First-principles data

Calculations on a dilute Sn solute in TiFe (Pm-3m) with DFT-r2SCAN yield an E<sub>sol</sub>(Sn_Ti) of 0.57 eV, a ΔH<sub>sol</sub>(Sn on Ti site) at saturation of 1.19 eV, a volume change per Sn atom substituting for Ti of 3.9 Å3 and an E<sub>b</sub>(Sn_Ti–vacancy) of 0.31 eV.